First-principles data

Crystal & Symmetry & System & Theory & Remark & Result \\
\hline
LaSeCl(1 0 0) & Pnma, no. 62 & 18.8 Å thick & HSE06 & - & CBM depth below vacuum 4.35 eV \\
Mg₂C₃ (magnesium sesquicarbide) & Pnnm, no. 58 & (0 0 1) surface plane, 5.6 Å thick & LDA & doubtful: it includes the strain energy of another functional's geometry & surface formation energy 1.18 J m⁻² \\